Crystal & Symmetry & Method & Mean nearest-neighbour (NN) distance of silicon for a coordination number of 4 [angstrom] & Mean nearest-neighbour (NN) distance of germanium for a coordination number of 4 [angstrom] \\
\hline
ordered CdPtSi₀.₂₅Ge₀.₇₅ & Pm & r²SCAN & 2.469 & 2.593 \\
HfSi4Ge2C7 & Cm & r²SCAN & 1.905 & 1.982 \\